Computed values

Q: What does MACE-MPA-0 (machine-learned potential) give for FeRh$_4$ZnIn$_2$ intermetallic [P4/mmm]?
A: The Hill-averaged shear modulus G$_H$ is 56.44 GPa, the E$_{VRH}$ is 151.8 GPa, the C$_{11}$ is 261.2 GPa, the C$_{12}$ is 82.90 GPa, the C$_{13}$ is 144.2 GPa and the C$_{33}$ is 199.2 GPa.

Q: What does EAM (force field) give for WAu$_4$ intermetallic [I4/m]?
A: The Hill-averaged shear modulus G$_H$ is 28.40 GPa, the E$_{VRH}$ is 80.44 GPa, the C$_{11}$ is 190.9 GPa, the C$_{12}$ is 142.9 GPa, the C$_{13}$ is 148.9 GPa and the C$_{33}$ is 178.9 GPa.

Q: What does PET-OMat-S (machine-learned potential) give for zirconium niobium nitride (Zr$_3$NbN$_3$) [Cmcm]?
A: The Hill-averaged shear modulus G$_H$ is 104.5 GPa, the E$_{VRH}$ is 268.9 GPa, the Hill-averaged Poisson ratio is 0.287, the v$_L$ (polycrystal) is 6.954 km/s, the polycrystalline shear wave velocity is 3.803 km/s and the θ$_D$ from the mean sound velocity is 531.3 K.

Task: estimate the GGA-PBEsol result for ZrGeO4 [P4/nbm].
Answer: Hill-averaged shear modulus G$_H$ 76.34 GPa, E$_{VRH}$ 206.5 GPa, highest phonon frequency at q = 0 for the cell used in the calculation 778.4 cm^-1, Hill-averaged Poisson ratio 0.353, v$_L$ (polycrystal) 7.387 km/s and polycrystalline shear wave velocity 3.524 km/s

Task: estimate the MACE-MPA-0 (machine-learned potential) result for strontium zinc phosphide (Sr$_2$ZnP$_2$) [Ibam].
Answer: Hill-averaged shear modulus G$_H$ 24.84 GPa, E$_{VRH}$ 63.83 GPa, highest phonon frequency at q = 0 for the cell used in the calculation 254.8 cm^-1, Hill-averaged Poisson ratio 0.285, v$_L$ (polycrystal) 4.569 km/s and polycrystalline shear wave velocity 2.505 km/s

Task: estimate the PET-MAD-S 1.6 (machine-learned potential) result for BaAgHgGa$_3$ intermetallic [P6$_3$/mmc].
Answer: Hill-averaged shear modulus G$_H$ 18.82 GPa, E$_{VRH}$ 50.29 GPa, highest phonon frequency at q = 0 for the cell used in the calculation 170.4 cm^-1, ΔE$_{mix}$ vs. P6/mmm BaAg$_2$Ga$_3$ and P6/mmm BaHg$_2$Ga$_3$ 2.264 meV atom⁻¹, Hill-averaged Poisson ratio 0.336 and v$_L$ (polycrystal) 3.105 km/s

Task: estimate the PET-OMat-S (machine-learned potential) result for Ir$_4$Zn$_5$ intermetallic [I4/mmm].
Answer: Hill-averaged shear modulus G$_H$ 72.40 GPa, E$_{VRH}$ 191.4 GPa, C$_{11}$ 313.6 GPa, C$_{12}$ 94.07 GPa, C$_{13}$ 131.3 GPa and C$_{33}$ 271.2 GPa

Q: What does EAM (force field) give for ZrTiPd [P4/nmm] (remark: doubtful: it relaxed to a cell whose proportions differ from the given one's by over 8%)?
A: The Hill-averaged shear modulus G$_H$ is 27.29 GPa, the E$_{VRH}$ is 76.61 GPa, the C$_{11}$ is 138.6 GPa, the C$_{12}$ is 129.3 GPa, the C$_{13}$ is 128.4 GPa and the C$_{33}$ is 142.2 GPa.

Task: estimate the PET-OMAD-S (machine-learned potential) result for scandium germanide (Sc$_4$Ge$_3$) [I$\bar{4}$3d].
Answer: Hill-averaged shear modulus G$_H$ 49.56 GPa, E$_{VRH}$ 123.6 GPa, C$_{11}$ 174.2 GPa, C$_{12}$ 35.12 GPa, C$_{44}$ 39.40 GPa and Hill-averaged Poisson ratio 0.247

Task: estimate the PET-MAD-S 1.6 (machine-learned potential) result for Ag$_2$TlAsS$_4$ [I222].
Answer: Hill-averaged shear modulus G$_H$ 12.16 GPa, E$_{VRH}$ 32.24 GPa, Hill-averaged Poisson ratio 0.326, v$_L$ (polycrystal) 2.953 km/s, polycrystalline shear wave velocity 1.501 km/s and θ$_D$ from the mean sound velocity 173.7 K

Task: estimate the PET-MAD-S 1.6 (machine-learned potential) result for La$_5$TlSe$_2$S$_2$ [Cm].
Answer: Hill-averaged shear modulus G$_H$ 33.02 GPa, E$_{VRH}$ 86.71 GPa, highest phonon frequency at q = 0 for the cell used in the calculation 227.9 cm^-1, ΔE$_{mix}$ vs. I4/m La$_5$TlSe$_4$ and I4/m La$_5$TlS$_4$ 5.166 meV atom⁻¹, Hill-averaged Poisson ratio 0.313 and v$_L$ (polycrystal) 4.297 km/s

Q: What does PET-OMAD-S (machine-learned potential) give for Cd$_3$Hg$_3$S$_2$Se$_4$ [P1]?
A: The Hill-averaged shear modulus G$_H$ is 14.18 GPa, the E$_{VRH}$ is 39.07 GPa, the highest phonon frequency at q = 0 for the cell used in the calculation is 263.9 cm^-1, the ΔE$_{mix}$ vs. Cc Cd$_3$SSe$_2$ and Cc Hg$_3$SSe$_2$ is 1.113 meV atom⁻¹, the Hill-averaged Poisson ratio is 0.377 and the v$_L$ (polycrystal) is 3.278 km/s.

Q: What does MEAM (force field) give for NiCu$_6$ intermetallic [C2/m]?
A: The Hill-averaged shear modulus G$_H$ is 56.63 GPa, the E$_{VRH}$ is 150.7 GPa, the Hill-averaged Poisson ratio is 0.331, the v$_L$ (polycrystal) is 5.004 km/s, the polycrystalline shear wave velocity is 2.516 km/s and the θ$_D$ from the mean sound velocity is 370.4 K.

Task: estimate the MACE-MPA-0 (machine-learned potential) result for ZnHg$_4$Se$_2$Te$_3$ [Cm].
Answer: Hill-averaged shear modulus G$_H$ 14.44 GPa, E$_{VRH}$ 38.35 GPa, highest phonon frequency at q = 0 for the cell used in the calculation 177.3 cm^-1, ΔE$_{mix}$ vs. Imm2 Zn$_5$Se$_2$Te$_3$ and Imm2 Hg$_5$Se$_2$Te$_3$ 8.665 meV atom⁻¹, Hill-averaged Poisson ratio 0.328 and v$_L$ (polycrystal) 2.817 km/s

Task: estimate the PET-MAD-S 1.6 (machine-learned potential) result for Hf$_4$In$_2$BN [P$\bar{3}$m1].
Answer: Hill-averaged shear modulus G$_H$ 71.97 GPa, E$_{VRH}$ 173.9 GPa, C$_{11}$ 190.6 GPa, C$_{12}$ 39.45 GPa, C$_{13}$ 55.53 GPa and C$_{33}$ 214.1 GPa

Q: What does rigid-ion Morse (force field) give for aluminum zirconium oxide (Al$_4$Zr$_3$O$_{12}$) [R$\bar{3}$]?
A: The Hill-averaged shear modulus G$_H$ is 121.6 GPa, the E$_{VRH}$ is 315.1 GPa, the C$_{11}$ is 430.5 GPa, the C$_{12}$ is 193.7 GPa, the C$_{13}$ is 176.5 GPa and the C$_{33}$ is 369.6 GPa.